formula; symmetry; functional; result
NaSrCu2P2; P-6m2; DFT (r2SCAN); "crystallographic density Dx 4.19 g/cm^3; E_hull (compound itself excluded from the hull) 38 meV atom⁻¹; atomization energy per atom 3.55 eV atom⁻¹; Fermi-level density of states 0.23 per eV per atom"
Al2TeS4; I4/m; r²SCAN+rVV10; magnetization M 0.0 μB per atom
Na2SrBe2H8; R-3m; r²SCAN+rVV10; volume 10 Å³/atom
Nb2CO7; Amm2; DFT (r2SCAN); volume 14 Å³/atom